| Compound | Space group | System | Functional | Remark | Result |
|---|---|---|---|---|---|
| a-HfO2/ML-WS2 | - | S atom (bonded to 3 W at 2.38 to 2.39 Å; 3.0 Å from the defect's centre; 1.6 Å into the monolayer WS2 from the interface) at an O dangling bond (backed by two Hf) with Cl in place of the O (charge 0; 1.0 Å into the amorphous HfO2 from the interface) in a stack | HSE06 ΔSCF on HSE06+D3(BJ) geometries | atoms' shifts narrowly missed their lab check; one small model of the interface | core-level S 2p binding-energy shift (relative to the same atom without the defect) -0.12 eV |
| shorted metal/AlN/metal structure ((0001)-oriented wurtzite film, Ru(0001) electrodes) | - | 8 cation planes thick, hcp Ru strained to fit the film, abrupt single-domain model, with 1/3 H added for each outermost cation at its top interface, polarized away from the top interface | LDA on r²SCAN+rVV10 geometries | the same calculation in HSE06 missed its lab check; sensitive to the k-mesh | electron barrier (interface that the polarization points away from) 2.67 eV; electron barrier (interface that the polarization points toward) 2.80 eV; hole barrier (interface that the polarization points away from) 1.66 eV; hole barrier (interface that the polarization points toward) 1.52 eV |
| added La atom in a-SiCN:H (H content 39 at.%) | - | average of the lowest-energy sites of the cells | DFT (r2SCAN) | not checked against measurements; the glass is a bond-switching model | transition level above valence band (+3/+1) 0.38 eV |
| a-InGaZnO (In:Ga:Zn = 2:2:1) | - | In atom (bonded to 6 O; to 5 O without the defect; 3.56 Å from the defect) at interstitial H (charge -1; as a hydroxyl; nearest metals In at 2.6 Å, Ga at 2.7 Å, In at 2.8 Å, Ga at 2.8 Å and In at 2.8 Å) | HSE06 on r²SCAN geometries | such values missed their lab check, which had only other elements; a learned potential made the glass; metals trap two of the electrons, and in HSE06 such forms are almost never as stable as charge +1; includes a lasting rearrangement of the glass; the sign means little, as η is near 1 | quadrupole coupling C_Q of ¹¹⁵In -165 MHz |
| bond-breaking step that turns adsorbed CHOH into adsorbed HCO plus hydrogen adatom on Si/Ti-terminated Ti5Si3(0001) | - | - | rev-vdW-DF2 | not checked against measurements; the program warned about an electronic state | reaction energy (each species adsorbed separately) -2.33 eV |
| InGaZnO4 with an amorphous structure | - | O atom (neighbours Ga at 1.84 Å (which has 4 O), In at 2.23 Å (4 O), Zn at 2.35 Å (5 O), In at 2.40 Å (6 O); 5.22 Å from the defect) at an O vacancy holding one H (charge 0; as H on metal; the missing O was bonded to 3 In; nearest metals In at 2.0 Å, In at 2.2 Å, In at 2.3 Å, Zn at 3.1 Å and In at 3.1 Å) | HSE06 on r²SCAN geometries | a learned potential made the glass; the structure isn't a minimum in HSE06; it may ionize in a larger cell; this form is never the stable one in HSE06 | net s spin on the atom (in its PAW sphere) 0.005 electrons; net p spin on the atom (in its PAW sphere) 0.036 electrons |
| single Rh interstitial in amorphous SiOₓ, x = 1.5 | - | q = +2, ensemble mean over amorphous models, lowest-energy site in each | DFT (r2SCAN) | the glass is a bond-switching model; charge or spin leaves the guest in some cells | net spin moment 1 μB |
| O absorbed interstitially below the stepped Ir(211) surface | - | least strongly bound atom of the O adlayer (5.5 nm⁻², 4 per cell), lowest-energy site at a depth of 2.15 to 4.3 Å, other adatoms remaining on the surface | rev-vdW-DF2 | - | largest displacement of a host atom (in the cell, from all its O atoms together) 0.40 Å; strain energy of the host lattice (in the cell, from all its O atoms together) 2.98 eV |
| amorphous In-Ga oxide (In:Ga = 3:1) | - | O atom (bonded to 3 In and 1 Ga; 2.88 Å from the defect) at an O vacancy holding two H (charge +2; as one H on metal and a hydroxyl; the missing O was bonded to 2 In and 2 Ga; nearest metals Ga at 1.8 Å, In at 2.4 Å, Ga at 2.4 Å, In at 2.4 Å and Ga at 3.4 Å) | DFT (r2SCAN) | such values missed their lab check; a learned potential made the glass; the sign means little, as η is near 1 | quadrupole coupling C_Q of ¹⁷O 2.12 MHz; field-gradient asymmetry η 0.90 |
| interstitial H in amorphous In2O3 (in cells of 150 atoms) | - | - | HSE06 (relaxed in HSE06) | a learned potential made the glass; not checked against measurements; leaves out levels buried in the valence band; some of its traps are shallow in r2SCAN, and may ionise in a larger cell | standard deviation over sites of the filled Kohn-Sham defect level (charge -1, as a hydroxyl beside two trapped electrons) 0.22 eV |
| bare Mo(110) | - | band of the antisymmetric C-H stretch of CH3 bonded to O (2 modes per cell) at the reacting site before the step OMe* → O* + CH3* (earlier: OMe is adsorbed alone), 1.1 nm² cell | DFT (PBEsol) | not checked against measurements | infrared intensity (per cell, field normal to the surface) 0.0 km/mol |
| pristine AlN(10-10) | - | band of the antisymmetric N-C stretch of CH3 bonded to N (one mode per cell) at the reacting site after the step SiMe3(NMe2) → SiMe3* + NMe2*, lateral cell size 0.9 nm² | DFT (PBEsol) | the product may have lower forms | mean length of the stretching bonds 1.442 Å |
| a-InGaZnO (In:Ga:Zn = 1:3:2) | - | O atom (neighbours Ga at 1.84 Å (which has 4 O), Ga at 1.88 Å (4 O), Ga at 1.98 Å (5 O), In at 2.53 Å (6 O); 2.4 Å from the defect) at an O vacancy (charge +2; the missing O was bonded to 1 In, 2 Ga and 1 Zn; nearest metals In at 2.1 Å, Zn at 2.3 Å, Ga at 2.4 Å, Ga at 2.4 Å and In at 2.8 Å) | r²SCAN ΔSCF | not checked against measurements; a learned potential made the glass; without the cell's charged background, about 0.2 eV higher per unit of positive charge | core-level O 1s binding-energy shift (relative to its element's mean in the defect-free film) 0.78 eV |
| Si(001) with an overlayer of Al2O3 | - | Al atom (bonded to 4 O at 1.75 to 1.79 Å; 3.2 Å from the defect's centre; 1.7 Å into the amorphous Al2O3 from the interface) at a Si dangling bond (backed by two Si and one O) with P in place of the Si (charge -1; spin moment 1 μB; 0.8 Å into the Si from the interface) in a stack | PBEsol ΔSCF on HSE06 geometries | atoms' shifts narrowly missed their lab check; one small model of the interface; the mean of any spin-split line; includes a wider rearrangement of the stack; the frozen core made Al's shifts 12% off in test molecules | core-level Al 2p binding-energy shift (relative to the mean line inside the amorphous Al2O3 without the defect) -1.33 eV |
| monoclinic HfO2 | P2_1/c, no. 14 | nearest-neighbor W_Hf–Sn_Hf pair, charge -1, spin 1/2, about C1 symmetry, nucleus: O with 1 W at 2.12 Å, 2 Hf at 2.14 to 2.21 Å and 1 Sn at 2.38 Å, 2.12 Å from the atom with the most spin | hybrid DFT (HSE06) | this charge is never the stable one; may be spin-contaminated | isotropic ¹⁷O hyperfine coupling a 53.2 MHz; axial ¹⁷O hyperfine coupling b (A∥ = a + 2b) 8.85 MHz; quadrupole coupling eQVzz/h of ¹⁷O -1.64 MHz; field-gradient asymmetry η 0.54; net spin on the atom (in its Voronoi cell) -0.024 electrons; net s spin on the atom (in its PAW sphere) -0.006 electrons |
| rhombohedral NbLiO3 | R3c, no. 161 | Fe_i defect | DFT (r2SCAN) | a lower state may be missing; the guest may have taken a host atom's site | local moment on the Fe atom (charge +2, in its PAW sphere) 3.68 μB; local moment on the Fe atom (charge +1, in its PAW sphere) 3.45 μB |
| bcc Mo(110) / 9 atomic planes of O-terminated monoclinic MoO2(010) / bcc Mo(110) junction | - | films in order from the bottom, supercell of 12/3/12 surface cells, strained ≤ 2.8% to match, close-packed rows of each film at 12° then 12° to those of the film below | RPBE | the same calculation in r2SCAN missed its lab check; an idealized interface; a layer is distorted or partly rebuilt; a lower structure may exist | work of adhesion (between the lower Mo and the MoO2) 2.18 J/m² |
| one CH4 molecule on free-standing monolayer 1H-MoS2 with a hole of one ring (three Mo and three S columns) | - | in its physisorption well | r²SCAN+rVV10 | the well may be in a higher spin state; the molecule can also react with the sheet | distance of its centre of mass from the sheet's mid-plane 0.20 Å; lateral distance of its centre of mass from the defect's centre 0.07 Å; Bader charge of the molecule -0.06 e; shortest distance from the molecule's H to the sheet's Mo 2.76 Å; shortest distance from the molecule's C to the sheet's Mo 3.60 Å; longest C-H bond length in the molecule 1.101 Å |
| single W adatom on the Ru_0.75Ge_0.25 top layer of Ru(0001) | - | - | DFT (PBEsol) | not checked against measurements; the added element's arrangement is assumed | hopping diffusion barrier in the easiest direction 0.808 eV; barrier for exchange with a surface atom 1.092 eV |
| a-InGaZnO (In:Ga:Zn = 2:3:1) | - | Ga atom (bonded to 4 O at 1.81 to 1.87 Å) (the highest in coupling of 3 such), melt-quench model no. 7, without defects | LAK on r²SCAN geometries | such values missed their lab check; a learned potential made the glass | quadrupole coupling C_Q of ⁷¹Ga 14.8 MHz |
| the transition state of the gas-phase abstraction MoBr4 + SiCl3 → MoBr3 + SiBrCl3 | - | quartet path | ωB97X-D3(BJ) | - | magnitude of the imaginary frequency 111 cm-1; Mo-Si distance (additional bond between the two reactants) 2.89 Å; Mo-Si Mayer bond order (additional bond between the two reactants) 0.34; total Hirshfeld charge on the first reactant's atoms -0.04 e; net spin population on the first reactant's atoms 2.78 |
| AlTi2C | P6_3/mmc, no. 194 | niobium diffusing by the vacancy mechanism, on the Al sublattice, in a pair with one Al vacancy | optB86b-vdW on r²SCAN geometries | the same calculation in r2SCAN missed its lab check; an upper bound; diffusion in real samples may be far faster | activation energy of diffusion with equilibrium vacancies (against bulk Al) 3.55 eV |
| polar orthorhombic (Pca21) ZrO2 with Ge on 3.12% of the cation sites and Ti on 3.12% of the cation sites | - | stress-free, one quasi-random Zr30GeTiO64 cell, lowest unconstrained path found for polarization reversal in 32 formula units | HSE06 on r²SCAN+rVV10 geometries | - | theoretical band gap (at the transition state) 5.0 eV |
| bare C54-TiSi2(001) | - | C atom (in C9H17N2Zr; bonded to H, 2 C and Zr; one of 5 alike) of reacted ZrCp(NMe2)3 (split into C9H17N2Zr (on Si and Ti) and C2H6N (on Ti)), coverage 0.64 per nm² | PBEsol ΔSCF on r²SCAN+rVV10 geometries | not checked against measurements; the thin slab distorts; the surface is metastable, as it has a lower form; other products may be lower; a charge-transfer final state, so the main line may lie higher | core-level C 1s binding-energy shift (relative to C bonded to H, 2 C and Zr in gaseous ZrCp(NMe2)3, after adding the adsorbate-free surface's work function) -1.11 eV |
| V2N | P-31m, no. 162 | Zn_N defect, lowest-energy inequivalent site, rich limits bounded by the elemental phases or spontaneous vacancy formation, competing compounds not considered | PBEsol on r²SCAN geometries | not checked against measurements | solution energy (V-rich, Zn from bulk Zn) 4.05 eV; solution energy (N-rich, Zn from bulk Zn) 7.42 eV |
| amorphous In-Ga oxide (In:Ga = 1:1) | - | Ga atom (bonded to 5 O; 3.74 Å from the defect) at an O vacancy with one H 3.2 Å away (charge -1; as H on metal; the missing O was bonded to 3 In and 1 Ga; the metals nearest to the vacant site are Ga at 1.7 Å, In at 1.8 Å, In at 2.5 Å, Ga at 3.6 Å and Ga at 3.7 Å) | HSE06 on r²SCAN geometries | such values missed their lab check; a learned potential made the glass; metals trap two of the electrons, and in HSE06 such forms are almost never as stable as charge +1 | quadrupole coupling C_Q of ⁷¹Ga 13.2 MHz |
| OH-terminated amorphous SiO2 (4.1 OH nm⁻²) | - | band of the C-C stretch of CH bonded to two C and Ru (the higher in wavenumber of 2 such; 2 modes per cell) at the reacting site before the step O-H* + O-Ru(C5H5)* → (O)2Ru* + CpH (earlier: RuCp2 binds at O-H and loses Cp as CpH), lateral cell size 1.5 nm² | r²SCAN+rVV10 | not checked against measurements; one small patch, and a learned potential made the glass | infrared intensity (per cell, field normal to the surface) 0.2 km/mol |
| amorphous InZnO_x (In/Zn = 1/1) | - | In atom (bonded to 6 O at 2.11 to 2.40 Å), melt-quench model no. 5, without defects | r²SCAN with semicore states | such values missed their lab check, which had only other elements; a learned potential made the glass | quadrupole coupling C_Q of ¹¹⁵In -216 MHz |
| a single Cu adatom on Ge(100)-(2×1), with one H on each dimer atom | - | - | r²SCAN+rVV10 | this method missed its lab check on metal adatoms; may depend on the cell and k-mesh; one such structure, met by chance | adsorption energy from the free atom, once it has entered or rearranged the surface -2.141 eV |
| hexagonal GeO2 | - | nearest-neighbor N_O–Al_Ge pair, lowest-energy configuration for each charge state | DD-r²SCAN | its two charges lie on unlike sites or axes; not checked against measurements | transition level above valence band (+1/0) 3.05 eV |
| the reaction Rh(cod)(Cp)* → Rh(Cp)* + cod* on Rh(111) precovered with 7.6 O per nm² | - | 1.57 nm² cell, cod: 1,5-cyclooctadiene | r²SCAN+rVV10//rev-vdW-DF2 | the same calculation in rev-vdW-DF2 missed its lab check on clean surfaces' barriers; the layer has a lower arrangement that the search missed; the saddle has no imaginary mode on a rigid slab; the energy of spin polarization is rev-vdW-DF2's; the search may have missed a lower arrangement of the layer; DFT didn't follow the whole path; the slab's lower magnetic state isn't used; the clean surface's value is doubtful | energy of the transition state less that on the clean surface, both relative to the gas 0.42 eV |
| amorphous In-Ga-Zn oxide (In:Ga:Zn = 1:1:2) | - | O atom (bonded to 3 Zn; to 1 In and 3 Zn without the defect; 2.92 Å from the defect) at interstitial H (charge -1; as H on metal; nearest metals Zn at 1.6 Å, In at 1.9 Å, Ga at 2.5 Å, Ga at 3.0 Å and Ga at 3.4 Å) | HSE06 on r²SCAN geometries | such values missed their lab check; a learned potential made the glass; usually not the lowest form at this charge; includes a lasting rearrangement of the glass | quadrupole coupling C_Q of ¹⁷O 2.88 MHz |